{"compound": "orthorhombic Cu2HgSiS4", "space_group": "No. 31", "system": "neutral Cu-site vacancy (V(Cu)), under copper-rich conditions", "method": "r2SCAN", "unrelaxed formation energy [eV]": 0.70}
{"compound": "monoclinic YBiO4", "space_group": "No. 15", "method": "r2SCAN", "volume [Å³/atom]": 13.2}